Compound & Symmetry & System & Method & Hole effective mass (harmonic mean over directions) [mₑ] & E(ε) − E(0) [meV per atom] & σ_uniaxial (tensile > 0) [GPa] \\
\hline
orthorhombic discandium trisulfide & #70 & +0.8% strain applied along the [001] axis & GGA-PBEsol & 0.481 & 0.437 & 0.851 \\